crystal, space group, system, functional, remark, result
LaCu2O4, "I41/a, #88", "neutral He interstitial, 28-atom cell", r²SCAN, -, net spin moment of the cell 4 μB
PtTeCl2, "P21/m, #11", "substitutional Se impurity at the Cl site (1-fold site), 1 in 16", PBEsol+SOC, "doubtful: the moment doesn't fit the electron count, so bands are partly filled on this k-mesh", "net spin moment of the cell 0.758 μB; largest spin moment on one atom 0.243 μB; largest orbital moment on one atom, in size 0.010 μB"
ordered In0.5Ga0.5S0.375Se0.625, "P3m1, #156", "neutral vacant Ga site (next to 1 In and 3 S), 48-atom cell", r²SCAN+rVV10, "doubtful: the moment doesn't fit the electron count, so bands are partly filled on this k-mesh", net spin moment of the cell 0.625 μB; largest spin moment on one atom 0.051 μB
VPt3, "Pm-3m, #221", "substitutional Y impurity at the vanadium site, 1 in 8", r²SCAN, doubtful, net spin moment of the cell 8.628 μB